Q: What does r2SCAN+rVV10 give for the reaction N-H* + Si2Cl6 → N-Si(SiCl3)Cl2* + HCl (first ligand exchange; SiCl3 = trichlorosilyl) on TiN(111) surface with every next-layer N site occupied by NH (surface cell area 0.93 nm²)?
A: The length of the new Si-N bond in the product is 1.71 Å.